Crystal & Symmetry & Method & ΔE(VB1–VB2) [eV] \\
\hline
hexagonal BaYSi4N7 & #186 & r²SCAN & 0.31 \\
monoclinic Rb2SrZrSe4 & #10 & r²SCAN+rVV10 & 0.20 \\